LiInO2 in I41/amd by WC -> m$_e$* 0.29 mₑ